{"formula": "Al4AsPSb2", "sg": "P-42m", "xc": "r2SCAN+D3(BJ)", "calculated band gap [eV]": 1.0}